Q: What does r²SCAN, from the optical spectrum give for Ga3Ca4Si5 (space group P-6m2)?
A: The plasma energy of the free electrons is 4.36 eV.

Q: What does r²SCAN+rVV10, from the optical spectrum give for PdTeBr (space group P42/mmc)?
A: The plasma energy of the free electrons is 4.28 eV.

Q: What does PBEsol, from the optical spectrum give for Zn2Pd6SiP (space group P4mm) (wavelength: 532, thickness: 10)?
A: The plasma energy of the free electrons is 5.28 eV.

Q: What does r²SCAN, from the optical spectrum give for HgNa (space group Pm-3m)?
A: The plasma energy of the free electrons is 7.29 eV.

Task: estimate the PBEsol, from the optical spectrum result for Sr5Au4 (space group P21/c) (wavelength: 633, thickness: 10).
Answer: plasma energy of the free electrons 2.53 eV

Q: What does r²SCAN, from the optical spectrum give for W3SiP2 (space group Amm2) (wavelength: 633, thickness: 10)?
A: The plasma energy of the free electrons is 5.30 eV.

Task: estimate the r²SCAN, from the optical spectrum result for Sr2Pt (space group Fm-3m).
Answer: plasma energy of the free electrons 1.60 eV

Task: estimate the r²SCAN+D4, from the optical spectrum result for NiAs-type ZrTe (space group P63/mmc).
Answer: plasma energy of the free electrons 2.80 eV

Q: What does r²SCAN+rVV10, from the optical spectrum give for RbZn2Bi2 (space group I4/mmm)?
A: The plasma energy of the free electrons is 4.22 eV.

Q: What does r²SCAN+rVV10, from the optical spectrum give for Pb2Ni3Se2 shandite?
A: The plasma energy of the free electrons is 2.45 eV.

Q: What does PBEsol, from the optical spectrum give for Sr2CaCd2 (space group I4/mmm) (wavelength: 633, thickness: 10)?
A: The plasma energy of the free electrons is 4.04 eV.

Task: estimate the r²SCAN, from the optical spectrum result for CrB-type NbB.
Answer: plasma energy of the free electrons 4.88 eV

Task: estimate the PBE, from the optical spectrum result for Mg4SrBa (space group P63mc) (wavelength: 633, thickness: 10).
Answer: plasma energy of the free electrons 3.00 eV

Task: estimate the PBEsol, from the optical spectrum result for CuMgCa2Sb4 (space group P-4m2) (wavelength: 633, thickness: 10).
Answer: plasma energy of the free electrons 4.16 eV

Task: estimate the PBEsol, from the optical spectrum result for LiCuSn (space group F-43m) (wavelength: 633, thickness: 10).
Answer: plasma energy of the free electrons 7.63 eV

Q: What does r²SCAN, from the optical spectrum give for Y3AsS2 (space group I4/mmm)?
A: The plasma energy of the free electrons is 5.20 eV.

Q: What does r²SCAN, from the optical spectrum give for LiZnAl (space group Imma)?
A: The plasma energy of the free electrons is 5.26 eV.

Task: estimate the r²SCAN, from the optical spectrum result for Sn2NiBa (space group Cmcm).
Answer: plasma energy of the free electrons 3.92 eV

Q: What does PBEsol, from the optical spectrum give for Nb3KO7 (space group I-4m2) (wavelength: 633, thickness: 200)?
A: The plasma energy of the free electrons is 3.78 eV.

Task: estimate the r²SCAN, from the optical spectrum result for AlInPt (space group P4/nmm).
Answer: plasma energy of the free electrons 7.39 eV

Task: estimate the PBEsol, from the optical spectrum result for Ga4NiLu (space group Cmcm) (wavelength: 633, thickness: 10).
Answer: plasma energy of the free electrons 4.78 eV

Q: What does r²SCAN, from the optical spectrum give for YRh3C (space group Pm-3m)?
A: The plasma energy of the free electrons is 1.97 eV.

Q: What does r²SCAN, from the optical spectrum give for In3Mg2Li (space group Pmma)?
A: The plasma energy of the free electrons is 6.40 eV.

Q: What does r²SCAN, from the optical spectrum give for CrThB4 (space group Pbam)?
A: The plasma energy of the free electrons is 2.41 eV.